First-principles data

Q: What does rSCAN give for Ta3Ti2WN6 in P3 (+1.2% biaxial strain in the (0001) plane)?
A: The density of electronic states g(E) within roughly 0.4 eV on either side of the Fermi level is 0.138 states/eV per atom.

Task: estimate the DFT-PBE result for an isolated sheet of NbWReS₆ (+0.5% uniaxial strain in its plane, at right angles to a shortest lattice vector).
Answer: strain energy 0.262 meV atom⁻¹ and uniaxial membrane stress (negative in compression) 0.594 N/m

Task: estimate the PBE+U result for Mn2Ni2Nb2O9 in P-3c1.
Answer: unit-cell edge length a 5.298 Å and cell length c 14.19 Å

Task: estimate the PET-OMat-S (machine-learned potential) result for TlAg₂PS₄ in No. 121 (remark: without LO-TO splitting).
Answer: top zone-centre optical mode 487 1/cm